Simulation summary

Q: What does r2SCAN meta-GGA give for monoclinic Cu₂ZnSiS₂Te₂ (C2)?
A: The absorption edge at α = 10 μm⁻¹ is 2.162 eV, the 589 nm reflectivity is 30.82 %, the n(589 nm) is 3.441, the optical constant k at λ = 589 nm is 0.419, the n(193 nm) is 2.040 and the optical constant k at λ = 193 nm is 2.097.

Q: What does mBJ give for monoclinic ordered Sn₀.₅Ge₀.₅O (Pc)?
A: The absorption edge at α = 10 μm⁻¹ is 3.361 eV, the 589 nm reflectivity is 18.86 %, the n(589 nm) is 2.535, the optical constant k at λ = 589 nm is 0.000, the n(193 nm) is 1.647 and the optical constant k at λ = 193 nm is 1.160.

Task: estimate the GGA-PBEsol result for monoclinic AgVO₃ (C2/m).
Answer: absorption edge at α = 10 μm⁻¹ 2.079 eV, optical constant k at λ = 589 nm 0.527 and n(193 nm) 1.620

Task: estimate the GW (G0W0@r2SCAN) result for tetragonal CaWS₄ (I4₁/a).
Answer: absorption edge at α = 10 μm⁻¹ 2.841 eV, 589 nm reflectivity 23.43 %, n(589 nm) 2.876, optical constant k at λ = 589 nm 0.000, n(193 nm) 2.102 and optical constant k at λ = 193 nm 1.501